## PbSn3Te4 (space group Pm-3m)
r2SCAN+rVV10 results
cell volume per atom: 32.4 Å^3/atom

## KCu2Sb (space group C2/m, monoclinic)
vdW-DF3-opt2 results
cell volume per atom: 26.5 Å^3/atom

## CsAgSn15Te15 (space group P1)
r2SCAN+rVV10 results
cell volume per atom: 32.4 Å^3/atom

## LaAl4C3N (space group P-1, triclinic)
DFT-r2SCAN results
cell volume per atom: 12.4 Å^3/atom

## Mg4ON2 (space group R3m, rhombohedral)
r2SCAN+rVV10 results
cell volume per atom: 12.3 Å^3/atom

## Lu2ZnSe4 (space group P-3m1)
r2SCAN+rVV10 results
cell volume per atom: 25.4 Å^3/atom

## SrDy3Si4 (space group P2_1/m, monoclinic)
r2SCAN+rVV10 results
cell volume per atom: 22.6 Å^3/atom

## Rb13Ag2P5 (space group Cmcm, orthorhombic)
r2SCAN+rVV10 results
cell volume per atom: 36.6 Å^3/atom

## Cu6Mg3As4S12 (space group R3, rhombohedral)
DFT-HSE06 results
cell volume per atom: 20.2 Å^3/atom

## Li2CdSiSe4 (space group Pmn2_1, orthorhombic)
DFT-r2SCAN results
cell volume per atom: 24.1 Å^3/atom

## Na4IrO5 (space group I4)
DFT-r2SCAN results
cell volume per atom: 12.3 Å^3/atom

## Sn(SO4)2 (space group P2_1/c, monoclinic)
DFT-HSE06 results
cell volume per atom: 13.7 Å^3/atom